r²SCAN gives a neutral Pd vacancy in MgLaPd2 in R-3m (64-atom cell) a mean outward displacement of first-shell atoms from the defect site of 0.017 Å and a greatest distance moved by any host atom of 0.149 Å.